compound	case	theory	remark	result
a single O adatom on Ag(100)	-	DFT-PBEsol	the same calculation in r2SCAN+rVV10 missed its lab check on barriers	hopping diffusion barrier in the easiest direction 0.745 eV
gas-phase reaction Fe(C6H6)(chd) → Fe(chd) + C6H6	chd: 1,3-cyclohexadiene	a collision-limit estimate on CCSD(T)//PBE0-D3(BJ)	not checked against measurements; a large T1 diagnostic; the program warned about an electronic state	log10 of an upper bound on the high-pressure rate constant in s⁻¹ (200 °C) -14.2; log10 of an upper bound on the high-pressure rate constant in s⁻¹ (300 °C) -8.2; log10 of an upper bound on the high-pressure rate constant in s⁻¹ (400 °C) -3.9